Al [Fm-3m], F occupying an off-center position inside the Al vacancy, supercell with 108 lattice sites by r2SCAN meta-GGA -> second-highest elastic dipole eigenvalue 3.0 eV, greatest principal value of the double-force tensor 3 eV
Al2Cu [I4/mcm], Mo-on-Al substitution, modelled in a 96-site supercell of the θ phase by r2SCAN meta-GGA -> second-highest elastic dipole eigenvalue -1.3 eV, greatest principal value of the double-force tensor -1.1 eV